* ZrN (zirconium(III) nitride) (No. 225), under uniaxial compression along [100], all other stress components relaxed: r2SCAN (remark: past the first instability in r2SCAN) volume change (at 14% compressive strain) -8.4 %, volume change (at 16% compressive strain) -9.3 %, volume change (at 18% compressive strain) -9.9 %, volume change (at 20% compressive strain) -10.5 %, volume change (at 22% compressive strain) -10.4 %, volume change (at 23% compressive strain) -8.6 %